{"formula": "a free-standing (100) film of 6 cation layers cut from β (C2/m) Ga2O3", "case": "indexed on a 12.2 × 3.0 × 5.8 Å cell, 2×1 cell, bare, doped with 1 Sn for Ga and 1 N for O per 35 Å² cell, dopants in the outermost cation layer", "xc": "r²SCAN+rVV10", "remark": "not checked against measurements", "average effective coordination number of Sn": 4.9, "mean distance from Sn to its bonded neighbours [Å]": 2.050, "mean QTAIM charge of Sn [e]": 2.37, "⟨CN⟩(N–cation)": 3, "mean distance from N to its bonded neighbours [Å]": 1.930, "mean QTAIM charge of N [e]": -1.51}
{"formula": "V_O near the interfaces of SiO2 on polar-terminated GaN", "case": "6.1 Å into the amorphous SiO2 from interface 1, the Ga face, (0001), of GaN against SiO2, total charge 0, reaction: Si-Si + a free H atom → Si• + H-Si, or a bridge of H", "xc": "LC-ωPBE", "remark": "one path at one site in one model; the start is hardly a minimum; not checked against measurements", "forward energy barrier [eV]": 0.03, "ΔE_rxn [eV]": -2.10}
{"formula": "monoclinic ZrO2", "case": "Zr-site Ir, charge -2, spin 1/2, about C1 symmetry, nucleus: Zr with 7 O at 2.05 to 2.34 Å, 3.63 Å from the atom with the most spin", "xc": "PBEsol on HSE06 geometries", "remark": "this charge is never the stable one", "spin-up minus spin-down electron count in the atom's Voronoi cell [electrons]": 0.009}
{"formula": "[GeCl2(OH)]- (solvent: water)", "case": "trigonal-pyramidal shape, multiplicity 1", "xc": "B3LYP-D4/C-PCM with no outer waters", "harmonic frequency of the highest-energy normal mode [cm⁻¹]": 3766}